We ran HSE06 ΔSCF on r2SCAN geometries on Be on Ga's site next to a vacancy of N in wurtzite GaN [P63mc] (charge +2, atom: Be with 3 N at 1.69 to 1.70 Å, part of the defect) (remark: such values missed their lab check, which had only other elements) and found that its Be 1s core-level binding energy shift relative to substitutional Be on the Ga site in charge state -1 is 1.33 eV.